Simulation summary

* LiGaAsI(11-20) surface [R3m, no. 160], d_slab = 12.4 Å: PBE E_vac − E_VBM 5.0 eV
* calcium iodide (CaI2) [Pnnm, no. 58], (001) surface, d_slab = 11.4 Å: PBEsol E_vac − E_VBM 6.0 eV